Simulation summary

Within r²SCAN, an O atom (bonded to 1 In, 1 Ga and 1 Zn; 2.67 Å from the defect) at interstitial H (charge +1; as a hydroxyl; nearest metals Ga at 2.6 Å, In at 2.7 Å, In at 2.7 Å, Ga at 3.0 Å and Zn at 3.4 Å) in am-InGaZnO4 (remark: such values missed their lab check; a learned potential made the glass; includes a lasting rearrangement of the glass) is found to have a quadrupole coupling C_Q of ¹⁷O of 5.38 MHz and a field-gradient asymmetry η of 0.06.
Within HISS, N on Si's site near the interface of pseudomorphic Si0.75Ge0.25 on Si(001) (3.1 Å into the Si0.75Ge0.25 from interface 1) (remark: one site in one model; the same calculation in HSE06 missed its lab check) is found to have a transition level above valence band of Si0.75Ge0.25 (+1/0) of 0.12 eV and a transition level above valence band of Si0.75Ge0.25 (0/-1) of 0.89 eV.